formula	space group	system	theory	Ir isomer shift δ (vs. Ir metal) [mm/s]
cubic IrCeNaH6	F-43m	Mössbauer signal from 193Ir nuclei	DFT-r2SCAN	0.25
orthorhombic Ir4Sc3P4	Immm	Mössbauer signal from 193Ir nuclei	DFT-r2SCAN	-0.69